coherent epitaxial film of Al0.25Ga0.75As on the (001) surface of GaAs, Al atom (bonded to 1 H at 1.70 Å and 4 As at 2.44 to 2.76 Å; bonded to the added H; 3.9 Å into the Al0.25Ga0.75As from the interface) at interstitial H (charge -1; 4.8 Å into the Al0.25Ga0.75As from the interface) in a stack; PBEsol ΔSCF on HSE06 geometries (remark: atoms' shifts narrowly missed their lab check; one small model of the interface; the alloy is an ordered stand-in; the frozen core made Al's shifts 12% off in test molecules); defect-induced shift in the Al 2p binding energy of the same atom: -0.68 eV; Al 2p core-level shift in the initial-state approximation, with respect to the same atom in the absence of the defect: -0.71 eV; Al 2p ΔBE, final-state part (with defect minus without, same atom): 0.03 eV